Calculated properties

We ran r2SCAN meta-GGA on an iron dopant on an aluminum site in Hf2Ni4ZnAl in P-3m1 (1 in 4) and found that its electronic DOS in a window of about ±0.4 eV centered on the Fermi energy is 0.557 states/eV per atom, its spin polarization near the Fermi level is -0.27 %, its net spin magnetisation per cell is 2.83 μ_B and its maximum site-projected spin moment is 3.086 μ_B.
We ran DFT (PBEsol) on V7WMo4Pd4 in I4mm and found that its arithmetic mean of the Voigt and Reuss shear moduli is 81.01 GPa, its Young's modulus (Voigt–Reuss–Hill average) is 217.2 GPa, its enthalpy of mixing ΔH_mix from the P4/nmm end members V2MoPd and W2MoPd is -27.98 meV/atom, its Hill-averaged Poisson ratio is 0.341, its vL (polycrystal) is 5.814 km s⁻¹ and its polycrystalline shear wave velocity is 2.859 km s⁻¹.
When a neutral S vacancy in ZrPS in C2/m (30-atom cell, from the pure elements) is calculated with MACE-MPA-0 (machine-learned potential), the defect formation energy is 2.45 eV.
When CoIrCu4In6 in C2/m is calculated with vdW-DF (remark: doubtful: it includes the strain energy of another functional's geometry), the enthalpy of mixing ΔH_mix from the P-3m1 end members CoCu2In3 and IrCu2In3 is 0.218 meV/atom.